Calculated properties

| crystal | space group | case | theory | energy of cleavage [J m-2] |
|---|---|---|---|---|
| Mo4S5Se2Te | Pm, monoclinic | sheet, 1 ML | r2SCAN+D3(BJ)-ATM+SOC | 0.31 |